{"compound": "(0 0 1) Au8Sn surface", "space_group": "I4/mmm", "system": "6.1 Å film", "method": "r2SCAN", "surface energy γ [J/m²]": 0.91}
{"compound": "clinopyroxene NaInGe2O6", "system": "oxygen-site nitrogen (2-fold site), 1 in 24", "method": "PBEsol", "ΔE_sub [eV]": 4.65}
{"compound": "Ag3TiF7", "space_group": "R3m", "system": "neutral fluorine self-interstitial, 33-atom cell", "method": "PBEsol", "net spin magnetic moment per cell [μB]": 1, "largest local spin magnetic moment μ_spin [μB]": 0.215}
{"compound": "(1 0 0) CaAl2Te4 surface", "space_group": "I422", "system": "4.0 Å film", "method": "mTASK", "electron affinity [eV]": 2.06}
{"compound": "(11-20) ordered Rb0.5K2.5P surface", "space_group": "P3m1", "system": "5.7 Å film", "method": "HISS", "electron affinity [eV]": 1.56}
{"compound": "MnN", "space_group": "Fm-3m", "system": "nitrogen-site bromine, 1 in 16", "method": "mBEEF", "remark": "not the ground state", "average DOS within approximately ±0.4 eV of the Fermi level [states/eV per atom]": 0.479, "spin polarization around the Fermi energy [%]": 15.87, "net spin magnetic moment per cell [μB]": 54.21, "largest local spin magnetic moment μ_spin [μB]": 3.514}
{"compound": "(1 1 0) Zr2Ni2GeSb surface", "space_group": "I-42d", "system": "6.3 Å film", "method": "PBEsol", "average DOS within approximately ±0.2 eV of the Fermi level [states/eV per atom]": 0.438}
{"compound": "Y3Sc2Sb3", "space_group": "P63/mcm", "method": "PET-MAD-S 1.6 (machine-learned potential)", "stiffness matrix element C44 [GPa]": 34.30, "Poisson's ratio from the Hill-averaged bulk and shear moduli": 0.245}